Calculated properties

## monoclinic CrNbVO6 in C2, monoclinic
r2SCAN+rVV10 results
volume: 10 Å³/atom